Q: What does transition-state theory on rev-vdW-DF2//r2SCAN+rVV10 give for the reaction [C4H9S]* + MoO2Cl2 → Cl* + [C4H9S]MoO2Cl* at a full inhibitor layer of butanethiol (bound by BuSH → C4H9S* + ½ H2; 5.7 per nm²) on bare ruthenium(0001) (at a gas pressure of 10 Pa, in a 1.57 nm² simulation cell) (remark: not checked against measurements; from a constrained structure, not a true saddle; the top may be a constrained point on the way into the layer; with estimated vibrations)?
A: The log10 of the rate constant of the reaction from the adsorbed state in s⁻¹ (400 °C) is -9.2.

Q: What does r2SCAN-D4//ωB97X-D3(BJ) give for the gas-phase dissociation Mo(O)H2 → Mo(O)H + H (remark: not checked against measurements)?
A: The bond dissociation energy at 0 K is 2.90 eV.

Task: estimate the PBEsol on rescaled r2SCAN geometries result for a freestanding (111) thin film (t = 4.98 nm) of Ag (space group Fm-3m) (number of atomic layers N = 21) (remark: not checked against measurements).
Answer: excess energy over the bulk crystal (0 K) 0.042 eV/atom and excess energy per nominal surface area (0 K) 0.99 J/m²

Q: What does rev-vdW-DF2 give for Ru_4/m-HfO2(-111) (clean surface) (lowest-energy isomer identified, without surface reaction) (remark: the same calculation in r2SCAN+rVV10 missed its lab check; rests on an intact structure that is metastable against reacting with the surface)?
A: The binding energy per atom against isolated adatoms (positive if bound) is 1.47 eV and the energy to detach one atom as an isolated adatom is 2.34 eV.

Task: estimate the optB88-vdW//rev-vdW-DF2 result for NH2N(ads) → NHN(ads) + H(ads) on the Ir(111) surface (remark: the same calculation in rev-vdW-DF2 missed its lab check).
Answer: activation barrier from the adsorbed reactant 1.02 eV

Q: What does B3LYP-D4/C-PCM give for the first transition state in the aqueous cleavage of the B-F bond of [B(OH)F2-F]⁻ by OH⁻ (3 further explicit waters, etchant at 1 mol/L, dissociative path; at this point: B-F breaks) (remark: continuum solvation is poor at so high a charge)?
A: The B-F distance (bond to the leaving group) is 2.207 Å and the magnitude of the imaginary frequency is 116 cm-1.

Task: estimate the ωB97M-V//ωB97X-D3(BJ) result for the gas-phase dissociation Ga(MeCp)Me → Ga(MeCp) + CH3 (remark: not checked against measurements).
Answer: bond dissociation energy at 0 K 0.28 eV

Q: What does vdW-DF2 give for SiHMe3 adsorbed on bare TiN(100) (coverage 0.86 per nm², intact) (remark: the same calculation in r2SCAN+rVV10 missed its lab check)?
A: The adsorption energy (negative if bound) is -0.53 eV.

Q: What does r2SCAN+rVV10 give for zinc-doped cubic rocksalt Al0.67Sc0.33N (12.5% of cation sites) with a compensating nitrogen deficiency of 4.17% of the N sites (fully relaxed, single Al26Sc16Zn6N46 SQS)?
A: The mean Bader charge of Al is 2.51 e, the mean Bader charge of Sc is 1.89 e, the mean Bader charge of Zn is 1.08 e and the mean Bader charge of N is -2.22 e.

Q: What does HSE06 ΔSCF on r2SCAN geometries give for an In atom (with a share of the trapped electrons; neighbours O at 2.28 and 2.30 Å; nearest metal Zn at 3.41 Å; 3.56 Å from the defect) at interstitial H (charge -1; as a hydroxyl; nearest metals Ga at 2.3 Å, In at 2.6 Å, Zn at 3.0 Å, Ga at 3.1 Å and In at 3.1 Å) in a-InGaZnO4 (low density, 4.75 g/cc) (remark: not checked against measurements; a learned potential made the glass; metals trap two of the electrons, and in HSE06 such forms are almost never as stable as charge +1; without the cell's charged background, about 0.2 eV higher per unit of positive charge)?
A: The core-level In 3d binding-energy shift (relative to its element's mean in the defect-free film) is -0.24 eV.

Q: What does r2SCAN+rVV10 give for the etch step (*N)2(*NH)Si(NH2) + HF(g) → (*N)2SiF(NH2)···*NH2 (HF adding across the Si-N back bond (to *NH)) on β-Si3N4(0001) with surface densities of 6.0 NH2/nm² and 6.0 NH/nm² (1.50 nm² slab cell) (remark: this method missed its lab check on barriers; a higher saddle may lie on the way; the saddle covers only part of the step)?
A: The activation barrier (from the adsorbed state) is 1.31 eV, the transition-state energy (relative to the separated reactants) is 0.52 eV and the reverse barrier is 0.32 eV.

Q: What does r2SCAN+rVV10 give for the reaction Ru(tmm)(CO)3 → Ru(tmm)(CO)2* + CO (Ru(tmm)(CO)3 = tricarbonyl(trimethylenemethane)ruthenium) on amorphous SiO2 with 4.1 OH/nm² (in-plane cell area 1.45 nm²) (remark: one patch of a glass that a learned potential made; the saddle may be that of another motion; the slab has a lower form)?
A: The Ru-O distance at the transition state (a bond that the reaction forms) is 3.19 Å, the Ru-C distance at the transition state (a bond that the reaction breaks) is 3.33 Å and the lower bound on the transition state's imaginary frequency is 54 cm-1.

Task: estimate the HSE06+rVV10 on r2SCAN+rVV10 geometries result for one Na atom on a free-standing 1H-MoS2 sheet with an isolated Mo vacancy (relaxed adsorbed position, 80 atoms per periodic cell of the sheet).
Answer: highest filled level relative to the vacuum (on the atom's side) -5.32 eV and lowest empty level relative to the vacuum (on the atom's side) -4.62 eV

Task: estimate the ωB97M-V//ωB97X-D3(BJ) result for Cl⁻ formation from gaseous MoF4Cl by electron-induced ion-pair dissociation, leaving MoF4⁺ (remark: not checked against measurements).
Answer: thermochemical threshold energy at 0 K 8.54 eV

Task: estimate the rev-vdW-DF2 result for loss of one Cl atom from adsorbed CH3Cl to the surface, forming CH3* and Cl*, on Si-terminated TaSi2(10-12) (remark: this method missed its lab check; a structure isn't fully relaxed).
Answer: activation barrier from the adsorbed reactant 0.72 eV and energy of the transition state relative to the gas-phase reactant 0.36 eV

Task: estimate the transition-state theory on CCSD(T)//PBE0-D3(BJ) result for the gas-phase reaction GeCl3(OMe) → GeHCl3 + HCHO (remark: not checked against measurements).
Answer: log10 of the high-pressure rate constant in s⁻¹ (200 °C) -20.8, log10 of the high-pressure rate constant in s⁻¹ (300 °C) -14.9 and log10 of the high-pressure rate constant in s⁻¹ (400 °C) -10.7